At the RPBE on r2SCAN geometries level, Mn in solid solution in cubic TaC [Fm-3m] (rich limits from the elemental reference phases or the onset of spontaneous vacancy formation, neglecting secondary compound phases) (remark: the same calculation in r2SCAN missed its lab check) shows an equilibrium activation energy for diffusion by the C vacancy mechanism, relative to its most stable site (Ta-rich limit) of 5.05 eV and an activation energy for C-vacancy-mediated diffusion at equilibrium under C-rich conditions, referenced to the most stable site of 6.29 eV. According to r²SCAN, Si in solid solution in cubic TiC [Fm-3m] (rich limits from the elemental reference phases or the onset of spontaneous vacancy formation, neglecting secondary compound phases) (remark: this method missed its lab check) has an equilibrium activation energy for diffusion by the C vacancy mechanism, relative to its most stable site (Ti-rich limit) of 2.11 eV and an activation energy for C-vacancy-mediated diffusion at equilibrium under C-rich conditions, referenced to the most stable site of 4.10 eV.